{"compound": "individual Nb adatom at the Ir(111) B-step with triangular microfacets", "method": "GGA-PBEsol", "energy change on moving from the terrace to the foot of the step [eV]": -1.002}